Calculated properties

r²SCAN gives interstitial C diffusion in iridium oxide (space group P4₂/mnm) (at rest C takes a site of O and pushes that atom out, at the highest saddle for diffusion along [001], C next to 2 O) a vibrational energy ħω of C in the fixed host (lower of two modes across the path) of 117 meV and a vibrational energy ħω of C in the fixed host (higher of two modes across the path) of 128 meV.